DFT results

a-As48Se38Sb14 by r2SCAN+rVV10 (remark: a learned potential made the glass) => high-frequency dielectric constant ε∞ 11.0, zero-frequency dielectric constant 19.0
a-Se50Si39Te11 by r²SCAN (remark: a learned potential made the glass) => zero-frequency dielectric constant 7.253